## 6-layer WS2 with the layer registry AbA/BcB/CaC/BcB/CaC/AbA, sites lettered from the bottom, anions in capitals
DFT (LDA) results
remark: not checked against measurements
valence band edge E_v relative to the vacuum above the top surface: -5.371 eV
E_CBM − E_vac (top side): -4.452 eV

## vdW heterobilayer (top layer MgCl2, bottom layer PtSe2, 0° twist, AbC AbC stacking), sites lettered from the bottom, anions in capitals, strained to a common lattice
DFT (LDA) results
remark: not checked against measurements
valence band edge E_v relative to the vacuum above the top surface: -5.564 eV
E_CBM − E_vac (top side): -4.221 eV

## parallel-stacked bilayer H-WTe2 (AbA BcB), sites lettered from the bottom, anions in capitals
HSE06 on r2SCAN+rVV10 geometries results
remark: not checked against measurements
energy of the valence band top at K measured from the vacuum level above: -4.995 eV
layer-projected weight of the valence band maximum (VBM) on layer 1 from the bottom: 1 %
layer-projected weight of the valence band maximum (VBM) on layer 2 from the bottom: 99 %
E_CBM at K w.r.t. the vacuum above the top surface: -3.576 eV
contribution of layer 1 from the bottom to the conduction band minimum: 100 %
contribution of layer 2 from the bottom to the conduction band minimum: 0.00 %

## 4-layer GaS slab in the AbbA/BccB/CbbC/BccB stacking order, sites lettered from the bottom, anions in capitals
r2SCAN+rVV10 results
remark: not checked against measurements
VBM relative to the vacuum level above (at 0.07 of the way from Γ to K): -5.978 eV
layer-projected weight of the valence band maximum (VBM) on layer 1 from the bottom: 14 %
layer-projected weight of the valence band maximum (VBM) on layer 2 from the bottom: 37 %
layer-projected weight of the valence band maximum (VBM) on layer 3 from the bottom: 36 %
layer-projected weight of the valence band maximum (VBM) on layer 4 from the bottom: 13 %
conduction band minimum at M relative to the top vacuum level: -3.910 eV

## 4-layer stack of MoSi2N4 in AbBcBbA CaAbAaC AbBcBbA BcCaCcB stacking, sites lettered from the bottom, anions in capitals
rev-vdW-DF2 results
remark: not checked against measurements
valence band edge E_v relative to the vacuum above the top surface: -5.271 eV
E_CBM − E_vac (top side): -3.831 eV

## monolayer PtSe2 on a polar monolayer of CuGaP2Se6, √3×√3 on 1×1 cells, rotated by 30°, the polar layer strained to fit, the polar layer's dipole away from PtSe2, which lies on its side without the Cu
optB86b-vdW results
remark: not checked against measurements
valence band edge E_v relative to the vacuum above the top surface: -5.737 eV
E_CBM − E_vac (top side): -5.229 eV

## bilayer of PtSSe (S-Pt-Se from the bottom) on SnS2 in AbC BaC stacking, sites lettered from the bottom, anions in capitals, strained to a common lattice
DFT (LDA) results
remark: not checked against measurements
valence band edge E_v relative to the vacuum above the top surface: -5.475 eV
E_CBM − E_vac (top side): -5.048 eV

## bilayer of GaSe-type GaInSe2 (Se-Ga-In-Se from the bottom) on SnSe2 in AbC BccB stacking, sites lettered from the bottom, anions in capitals, strained to a common lattice
r2SCAN+rVV10 results
remark: not checked against measurements
VBM relative to the vacuum level above (at 0.25 of the way from Γ to K): -6.236 eV
layer-projected weight of the valence band maximum (VBM) on layer 1 from the bottom: 14 %
layer-projected weight of the valence band maximum (VBM) on layer 2 from the bottom: 86 %
conduction band minimum at M relative to the top vacuum level: -5.510 eV
contribution of layer 1 from the bottom to the conduction band minimum: 97 %
contribution of layer 2 from the bottom to the conduction band minimum: 3 %

## a bilayer of SnSSe (S-Sn-Se from the bottom) on SnSe2 in AbC BaC stacking, sites lettered from the bottom, anions in capitals, strained to a common lattice
DFT (LDA) results
remark: not checked against measurements
valence band edge E_v relative to the vacuum above the top surface: -5.912 eV
E_CBM − E_vac (top side): -5.427 eV

## an SnS-type monolayer of Si2SeTe (Si and Se above, Si and Te below), relaxed from a polar start
r2SCAN+rVV10 results
remark: not checked against measurements; another form is lower than the polar one
valence band maximum relative to the vacuum above, at 0.72 of the way from Γ to X: -4.257 eV
conduction band minimum relative to the vacuum above (at 0.17 of the way from Y to S): -3.578 eV

## bilayer of HfSSe (Se-Hf-S from the bottom) on ZrS2 in AbC BaC stacking, sites lettered from the bottom, anions in capitals, strained to a common lattice
rev-vdW-DF2 results
remark: not checked against measurements
valence band edge E_v relative to the vacuum above the top surface: -5.901 eV
E_CBM − E_vac (top side): -5.512 eV

## an antiparallel bilayer of CdI2-type PbCl2 in AbC AcB stacking, sites lettered from the bottom, anions in capitals
optB86b-vdW results
remark: not checked against measurements
valence band edge E_v relative to the vacuum above the top surface: -7.474 eV
E_CBM − E_vac (top side): -4.475 eV

## bilayer of GaSe-type Ga2SSe (S-Ga-Ga-Se from the bottom) on HfS2 in AbC BccB stacking, sites lettered from the bottom, anions in capitals, strained to a common lattice
r2SCAN+rVV10 results
remark: not checked against measurements
VBM relative to the vacuum level above (at 0.17 of the way from Γ to K): -6.095 eV
layer-projected weight of the valence band maximum (VBM) on layer 1 from the bottom: 11 %
layer-projected weight of the valence band maximum (VBM) on layer 2 from the bottom: 89 %
conduction band minimum at M relative to the top vacuum level: -4.874 eV
contribution of layer 1 from the bottom to the conduction band minimum: 99 %
contribution of layer 2 from the bottom to the conduction band minimum: 1 %

## bilayer of H-MoSeTe (Se-Mo-Te from the bottom) in AbA BaB stacking, sites lettered from the bottom, anions in capitals
optB86b-vdW results
remark: not checked against measurements
valence band edge E_v relative to the vacuum above the top surface: -4.388 eV
E_CBM − E_vac (top side): -3.612 eV

## ZnBr2 (CdI2 type) on SnSe2 as a parallel bilayer in the laterally shifted AbC BcA stacking, sites lettered from the bottom, anions in capitals, strained to a common lattice
DFT (LDA) results
remark: not checked against measurements
valence band edge E_v relative to the vacuum above the top surface: -5.861 eV
E_CBM − E_vac (top side): -5.282 eV

## bilayer of GaSe-type Ga2SeTe (Se-Ga-Ga-Te from the bottom) in AbbA BaaB stacking, sites lettered from the bottom, anions in capitals
DFT (LDA) results
remark: not checked against measurements
valence band edge E_v relative to the vacuum above the top surface: -4.932 eV
E_CBM − E_vac (top side): -4.037 eV